Computed values

r²SCAN on HSE06 geometries predicts that $\mathrm{Pd_{Hf}}$ in monoclinic hafnium oxide (charge -1, spin 1/2, about C1 symmetry, nucleus: Pd with 6 O at 1.97 to 2.24 Å, part of the defect and with the most spin) has a site spin magnetisation (Voronoi-cell integration) of 0.650 electrons. PBEsol on HSE06 geometries gives the $\mathrm{F_{O}}$–$\mathrm{Zr_{La}}$ center in hexagonal lanthanum oxide (charge +1, spin 1/2, on the O site with 6 La at a mean 2.73 Å, about C1 symmetry, nucleus: La with 7 O at 2.34 to 2.78 Å, 6.39 Å from the atom with the most spin) a site spin magnetisation (Voronoi-cell integration) of 0.006 electrons. r²SCAN on HSE06 geometries gives N on Si's site next to S on Si's site in diamond cubic Si in Fd-3m (charge 0, spin 1/2, about C3v symmetry, nucleus: Si with 4 Si at 2.35 to 2.41 Å, 5.92 Å from the atom with the most spin, mean of 6 alike) (remark: the cell is far too small for this state; sensitive to the k-mesh) a site spin magnetisation (Voronoi-cell integration) of 0.007 electrons. DD-PBE0 on HSE06 geometries gives Ir on Ti's site in rutile TiO2 in P42/mnm (charge +2, spin 3/2, about D2h symmetry, nucleus: Ti with 6 O at 1.93 to 2.06 Å, 3.63 Å from the atom with the most spin, mean of 4 alike) a site spin magnetisation (Voronoi-cell integration) of 0.002 electrons. r²SCAN on HSE06 geometries gives $\mathrm{Tc_{Si}}$ in 4H-silicon carbide in P6$_3$mc (4H polytype, charge +1, spin 1, on the quasi-cubic site of Si, about C3v symmetry, nucleus: C with 4 Si at 1.87 to 1.89 Å, 4.38 Å from the atom with the most spin, mean of 6 alike) a site spin magnetisation (Voronoi-cell integration) of 0.004 electrons. DD-PBE0 on HSE06 geometries predicts that $\mathrm{Ag_{Si}}$ in beta-silicon nitride in P6$_3$/m (charge -2, spin 1/2, about Cs symmetry, nucleus: Ag with 4 N at 2.04 to 2.09 Å, part of the defect and with the most spin) has a site spin magnetisation (Voronoi-cell integration) of 0.423 electrons. PBEsol on HSE06 geometries predicts that the $\mathrm{Si_{Hf}}$–$\mathrm{V_{O}}$ center in HZO in Pc (polar orthorhombic phase, Hf and Zr in alternate (001) planes, charge +1, spin 1/2, on the O site with 2 Hf and 2 Zr at a mean 2.19 Å, about C1 symmetry, nucleus: Zr with 6 O at 2.04 to 2.26 Å, 3.49 Å from the atom with the most spin) (remark: this charge is never the stable one) has a site spin magnetisation (Voronoi-cell integration) of 0.224 electrons. r²SCAN on HSE06 geometries gives N on Ge's site next to a vacancy of Ge in diamond-cubic Ge in Fd-3m (at the measured lattice, charge 0, spin 1/2, about Cs symmetry, nucleus: Ge with 4 Ge at 2.45 to 2.47 Å, 2.47 Å from the atom with the most spin, mean of 2 alike) (remark: probably depends on the cell's size; sensitive to the k-mesh) a site spin magnetisation (Voronoi-cell integration) of 0.042 electrons. PBEsol on HSE06 geometries predicts that the $\mathrm{Ag_{Zn}}$–$\mathrm{Li_{Zn}}$ center in wurtzite zinc oxide in P6$_3$mc (charge 0, spin 1, about Cs symmetry, nucleus: Ag with 4 O at 2.10 to 2.12 Å, part of the defect and with the most spin) has a site spin magnetisation (Voronoi-cell integration) of 0.504 electrons. PBEsol on HSE06 geometries predicts that $\mathrm{Tc_{Zr}}$ in monoclinic zirconia (charge -3, spin 1, about C1 symmetry, nucleus: Tc with 4 O at 1.98 to 2.13 Å and 2 Zr at 2.71 to 2.75 Å, part of the defect and with the most spin) (remark: this charge is never the stable one; the ground state is unsure) has a site spin magnetisation (Voronoi-cell integration) of 1.667 electrons. DD-PBE0 on HSE06 geometries predicts that Cd on Ga's site next to interstitial Ga in wurtzite GaN in P63mc (charge +1, spin 1/2, about Cs symmetry, nucleus: Cd with 3 N at 2.05 to 2.21 Å and 1 Ga at 2.43 Å, part of the defect, 2.43 Å from the atom with the most spin) (remark: this charge is never the stable one) has a site spin magnetisation (Voronoi-cell integration) of 0.019 electrons. HSE06 gives Mg on B's site next to Si on B's site in h-BN in P63/mmc (at the measured lattice, charge +1, spin 1/2, about C1 symmetry, nucleus: Si with 4 N at 1.63 to 1.99 Å, part of the defect, 4.05 Å from the atom with the most spin) a site spin magnetisation (Voronoi-cell integration) of 0.009 electrons, a s-projected spin magnetization within the atom's PAW sphere of 0.001 electrons, a local p-channel spin population (PAW-sphere projection) of 0.005 electrons and a d contribution to the site's PAW-sphere spin magnetisation of 0.004 electrons. DD-PBE0 on HSE06 geometries gives the $\mathrm{Y_{Hf}}$–$\mathrm{H_{i}}$ center in hafnon (hafnium silicate) (charge +1, spin 1/2, about C1 symmetry, nucleus: Y with 8 O at 2.14 to 2.63 Å and 1 H at 2.62 Å, part of the defect, 2.63 Å from the atom with the most spin) a site spin magnetisation (Voronoi-cell integration) of 0.001 electrons. DD-PBE0 on HSE06 geometries predicts that the $\mathrm{B_{Si}}$–$\mathrm{Na_{i}}$ center in quartz (silica) in P3$_2$21 (charge +1, spin 1/2, about C1 symmetry, nucleus: Si with 4 O at 1.61 to 1.62 Å, 3.82 Å from the atom with the most spin) (remark: not fully relaxed) has a site spin magnetisation (Voronoi-cell integration) of 0.001 electrons. HSE06 gives the $\mathrm{F_{O}}$–$\mathrm{Zr_{Al}}$ center in alpha-alumina (charge +1, spin 1/2, about C1 symmetry, nucleus: F with 2 Al at 1.79 to 1.98 Å and 1 Zr at 2.12 Å, part of the defect, 2.12 Å from the atom with the most spin) a site spin magnetisation (Voronoi-cell integration) of 0.076 electrons, a s-projected spin magnetization within the atom's PAW sphere of 0.001 electrons and a local p-channel spin population (PAW-sphere projection) of 0.018 electrons. HSE06 predicts that the $\mathrm{Zr_{In}}$–$\mathrm{O_{i}}$ center in bixbyite indium oxide in Ia-3 (charge 0, spin 1/2, on the In site with 6 O at a mean 2.19 Å, about C1 symmetry, nucleus: In with 6 O at 2.12 to 2.27 Å, 2.59 Å from the atom with the most spin) (remark: this charge is never the stable one) has a site spin magnetisation (Voronoi-cell integration) of 0.002 electrons, a s-projected spin magnetization within the atom's PAW sphere of -0.003 electrons, a local p-channel spin population (PAW-sphere projection) of -0.001 electrons and a d contribution to the site's PAW-sphere spin magnetisation of 0.003 electrons. HSE06 predicts that $\mathrm{Se_{Si}}$ in zinc-blende SiGe in F-43m (an ordered alloy, charge +1, spin 1/2, about Td symmetry, nucleus: Si with 4 Ge at 2.38 to 2.40 Å, 2.38 Å from the atom with the most spin, mean of 12 alike) has a site spin magnetisation (Voronoi-cell integration) of 0.009 electrons, a s-projected spin magnetization within the atom's PAW sphere of -0.001 electrons, a local p-channel spin population (PAW-sphere projection) of -0.001 electrons and a d contribution to the site's PAW-sphere spin magnetisation of 0.002 electrons. DD-PBE0 on HSE06 geometries predicts that $\mathrm{Ir_{Ga}}$ in cubic gallium arsenide (charge 0, spin 1, about Cs symmetry, nucleus: Ga with 4 As at 2.45 Å, 4.05 Å from the atom with the most spin, mean of 2 alike) (remark: the ground state is unsure) has a site spin magnetisation (Voronoi-cell integration) of 0.030 electrons. r²SCAN on HSE06 geometries predicts that the $\mathrm{Si_{Ga}}$–$\mathrm{V_{Ga}}$ center in zinc-blende gallium phosphide (charge 0, spin 1, about Cs symmetry, nucleus: Si with 4 P at 2.23 to 2.30 Å, part of the defect, 4.55 Å from the atom with the most spin) has a site spin magnetisation (Voronoi-cell integration) of -0.001 electrons. r²SCAN on HSE06 geometries gives $\mathrm{Au_{Sn}}$ in tetragonal rutile tin dioxide (charge -1, spin 1, about D2h symmetry, nucleus: Sn with 6 O at 2.02 to 2.07 Å, 3.72 Å from the atom with the most spin, mean of 4 alike) (remark: the ground state is unsure) a site spin magnetisation (Voronoi-cell integration) of 0.003 electrons. PBEsol on HSE06 geometries predicts that the $\mathrm{N_{O}}$–$\mathrm{Ti_{Mg}}$ center in cubic magnesium oxide in Fm-3m (charge 0, spin 1/2, about C4v symmetry, nucleus: Ti with 1 N at 1.89 Å and 5 O at 2.13 to 2.20 Å, part of the defect and with the most spin) has a site spin magnetisation (Voronoi-cell integration) of 0.860 electrons. r²SCAN on HSE06 geometries predicts that the $\mathrm{Fe_{Ga}}$–$\mathrm{Zn_{Ga}}$ center in beta-gallium oxide (charge +1, spin 3/2, on the Ga site with 4 O at a mean 1.84 Å and the Ga site with 6 O at a mean 2.00 Å, about C1 symmetry, nucleus: Fe with 6 O at 1.72 to 2.00 Å, part of the defect and with the most spin) (remark: the ground state is unsure) has a site spin magnetisation (Voronoi-cell integration) of 2.402 electrons.